the reaction cyclo[CH2CH2CH2CHCHCH]* → chd* + H* on Ru(10-15), chd: 1,3-cyclohexadiene by rev-vdW-DF2 (remark: not checked against measurements) -> reaction energy with each species adsorbed separately -0.47 eV
F-transfer step from adsorbed AlF$_{3}$ to the Mo(111) surface, AlF$_{3}$* → AlF$_{2}$* + F* by r2SCAN+rVV10//rev-vdW-DF2 (remark: this method puts whole depositions too far uphill) -> reaction energy with each species adsorbed separately 0.73 eV